Calculated properties

r²SCAN run on ScAm3O6 in R-3 finished: energy separation between the spin-up and spin-down valence band maxima = 2.70 eV, conduction band edge splitting ΔEc between spin channels = 1.54 eV
r2SCAN+rVV10 shifted to the HSE06 gap run on Cs2CeAg2Se4 in C2/m finished: calculated absorption onset relative to the band gap = 0.32 eV, direct absorption onset at α = 10 μm⁻¹ = 2.03 eV, α at 589 nm (direct transitions only) = 15 per μm, ideal solar cell efficiency η (thickness L = 0.5 μm, direct absorption) = 20.4 %
r²SCAN run on FeIr5Al6 in Cmmm finished: D(EF) with spin-orbit interaction = 0.11 per eV per atom, binding energy per atom relative to free atoms (SOC included) = 5.75 eV/atom
r²SCAN run on tetragonal ErNi₂P₂ in I4/mmm, #139 finished: plasma frequency ωp = 4.22 eV, root-mean-square Fermi velocity = 5.64 ×10⁵ m/s, product of electrical resistivity ρ and carrier mean free path λ = 16.1 ×10⁻¹⁶ Ω m², lowest Drude plasma frequency = 4.03 eV, maximum plasma frequency = 4.57 eV, product of bulk resistivity and mean free path (ρ0λ) along the optimal axis = 13.5 ×10⁻¹⁶ Ω m²
r2SCAN+U run on triclinic BaVF₆ in P1̄, #2 finished: elastic tensor component C24 = 2.9 GPa, elastic tensor component C25 = 8.8 GPa, elastic tensor component C26 = 0.8 GPa, elastic tensor component C34 = 8.3 GPa, elastic tensor component C35 = 3.8 GPa, elastic tensor component C36 = 6.0 GPa
r2SCAN shifted to the HSE06 gap run on trigonal Hf₂N₂Se in P3̄m1, #164 finished: calculated absorption onset relative to the band gap = 1.87 eV, direct absorption onset at α = 10 μm⁻¹ = 3.59 eV, α at 589 nm (direct transitions only) = 0.00 per μm, ideal solar cell efficiency η (thickness L = 0.5 μm, direct absorption) = 1.0 %
r²SCAN run on SrCaGa2Sn2 in P63/mmc finished: spectral width of the indefinite-permittivity range = 0.02 eV, mean interband ε″ (800–2500 nm) = 15
r²SCAN run on Y9Ga5S21 in R3 finished: n(Y 4d) per atom summed over filled states = 1.7, n(Ga 4s) per atom summed over filled states = 0.9, mean energy of the filled gallium 4s states measured from the valence band edge = -7.55 eV, n(Ga 4p) per atom summed over filled states = 1.7, n(S 3p) per atom summed over filled states = 4.7, mean energy of the filled sulfur 3p states measured from the valence band edge = -2.09 eV
r²SCAN run on orthorhombic SrIrAl₂ in Cmcm, #63 finished: R(450 nm) = 41 %, R(550 nm) = 45 %, R(633 nm) = 60 %, R(650 nm) = 62 %
r²SCAN run on monoclinic FeGe finished: mean Bader basin volume V_Bader of Fe = 11.4 Å³, mean Bader basin volume V_Bader of Ge = 16.9 Å³
r2SCAN shifted to the HSE06 gap run on trigonal Na₃RuO₅ in P3₁21, #152 finished: real part of the refractive index at 589 nm with the electric field perpendicular to c = 3.94, index of refraction along c at a wavelength of 589 nm = 2.46
r²SCAN run on tetragonal ScPd₅Zn₄ in P4/mmm, #123 finished: volume per atom = 15 Å^3/atom
r²SCAN run on orthorhombic Y₃Zn₄Sn₄ in Immm, #71 finished: ⟨q_Bader⟩(Y) = 1.60 e, ⟨q_Bader⟩(Zn) = -0.27 e, ⟨q_Bader⟩(Sn) = -0.93 e
r²SCAN run on tetragonal Ba₂Pd₄InAs₃ in P4̄m2, #115 finished: unscreened free-carrier plasma energy ħω_p = 3.80 eV, smallest eigenvalue of the unscreened plasma frequency tensor = 2.39 eV, ħω of the lowest plasmon = 12.30 eV, plasmonic figure of merit −ε′/ε″ at 633 nm = 0.58, solar absorptance of an opaque sample = 44 %, luminous transmittance of a 10 nm thick film = 51 %
r2SCAN+rVV10 shifted to the HSE06 gap run on monoclinic Tl₃La₂PuS₆ in C2/m, #12 finished: long-wavelength index of refraction = 2.40, ε_inf = 5.75, index of refraction at 589 nm = 2.51, long-wavelength birefringence = 0.031, birefringence at 589 nm = 0.045, direct absorption onset at α = 1 μm⁻¹ = 3.41 eV
r2SCAN+rVV10 run on Ca5Si2Bi2 in Cmce finished: ⟨q_Bader⟩(Ca) = 1.37 e, ⟨q_Bader⟩(Si) = -1.59 e, ⟨q_Bader⟩(Bi) = -1.82 e